Calculated properties

Task: estimate the LDA result for Zr2NbN3 [P-3m1].
Answer: average volume per atom 11.2 Å3/atom

Task: estimate the r²SCAN result for wurtzite CdSe (uniaxial [11-20] strain of -2.25%).
Answer: strain energy Es 2.125 meV atom⁻¹ and stress along the uniaxial loading direction (positive for tension) -0.980 GPa

Task: estimate the HSE06 result for titanium tungsten carbide (TiWC2) [R3m, no. 160].
Answer: E_f -0.62 eV atom⁻¹

Q: What does HSE06 give for calcium iridium manganese silicide (CaIrMnSi2) [I-4m2, no. 119]?
A: The lowest optical-branch frequency at the BZ center (negative for an imaginary mode) is 160.3 cm-1.

Task: estimate the HISS result for In4Ga2As3Sb3 [P3m1, no. 156] (uniaxial [1-100] strain of +0.5%).
Answer: average volume per atom 29.3 Å3/atom

Task: estimate the HSE06 result for ordered RbLiTe0.25Se0.75 [I4mm, no. 107].
Answer: average volume per atom 28.2 Å3/atom

Q: What does HSE06 give for Cu2GeSTe2 [Imm2, no. 44] (uniaxial [001] strain of +1.5%)?
A: The calculated electronic band gap is 0.00 eV.

Task: estimate the SCAN result for nickel tin antimonide (NiSnSb) [R-3m, no. 166] (remark: doubtful: it includes the strain energy of another functional's geometry).
Answer: E_f -0.11 eV atom⁻¹